Co2FeSi in Fm-3m by r2SCAN meta-GGA -> volume per atom 11 Å³ per atom
Tl$_2$TeCl$_6$ in Fm$\bar{3}$m, cubic, uniaxial strain ε = -1% along [001] by DFT-LDA -> effective mass of electrons 0.42 m₀
SrZn2N2 in P-3m1 by PET-MAD-S 1.6 (machine-learned potential) -> volume per atom 13 Å³ per atom
Co8GeSi7 in R3 by DFT (PBEsol) -> volume per atom 11 Å³ per atom
Sr$_3$SiS in P3m1, trigonal, pressure: 4 GPa by DFT (PBEsol) -> a 4.685 Å, cell length c 7.422 Å, theoretical density 3.801 g/cm^3, nearest-neighbor distance averaged over all atoms 2.975 Å, smallest first-neighbour distance of sulfur 3.023 Å, distance from sulfur to the furthest atom in its first coordination sphere 3.026 Å
ordered Ge$_{0.5}$Si$_{0.5}$O$_2$ in Cmmm, orthorhombic, under uniaxial strain of +1.6% in the [100] direction, other dimensions fixed by DFT (PBE) -> calculated E$_g$ (direct) 2.935 eV
ordered Sn$_{0.5}$Ge$_{0.5}$O$_2$ in Cmmm, orthorhombic, uniaxial strain ε = -0.75% along [010] by DFT (PBE) -> E$_{strain}$ 0.833 meV atom⁻¹, σ (uniaxial, tension positive) -2.791 GPa
BiIn3O6 in R3 by MACE-MPA-0 (machine-learned potential) -> volume per atom 14 Å³ per atom
Cs$_3$LuF$_3$Br$_3$ in R3m, rhombohedral, pressure: 1 GPa by DFT (PBEsol) (remark: doubtful) -> average distance from the F site to its first coordination shell 2.039 Å
NaY$_2$CuS$_4$ in Cmcm, orthorhombic by PET-MAD-S 1.6 (machine-learned potential) -> polycrystalline shear modulus in the Voigt-Reuss-Hill approximation 33.46 GPa, isotropic Young's modulus in the Voigt–Reuss–Hill (VRH) scheme 83.55 GPa
NaMnVF6 in P42nm, +1% biaxial strain in the (001) plane, other dimensions held by DFT (PBEsol) -> density of states within about 0.4 eV of the Fermi energy 0.460 states/eV per atom, spin polarization around the Fermi energy 100 %, maximum local spin moment 4.425 μ_B, E$_{strain}$ 0.730 meV atom⁻¹, average in-plane stress (σ$_{xx}$ + σ$_{yy}$)/2 (tensile > 0) 1.458 GPa
Nb2CSi in Pmmn, at 12 GPa by DFT (PBE) -> density of states within about 0.2 eV of the Fermi energy 0.573 states/eV per atom
rhodium (Rh) by optB88-vdW -> bulk modulus 258 GPa; vs experimental value: bulk modulus 270.4 GPa (298 K, isothermal)
Ge2SbInTe5 in P3m1, P3m1 order with 30% unlike pairs by rVV10 -> calculated electronic band gap 0.0 eV
WVO4 in Cmmm, -1% biaxial strain in the (010) plane by MACE-MPA-0 (machine-learned potential) (remark: doubtful: it relaxed to a cell whose proportions differ from the given one's by over 8%) -> E$_{strain}$ 3.223 meV atom⁻¹, average in-plane stress (σ$_{xx}$ + σ$_{yy}$)/2 (tensile > 0) -4.544 GPa
ordered W$_{0.75}$Mo$_{0.25}$O$_3$ in I4mm, tetragonal, biaxially strained by +2.4% in the (001) plane by DFT (PBEsol) (remark: doubtful: the gap is so narrow that the bands may be inverted) -> effective mass of electrons 0.23 m₀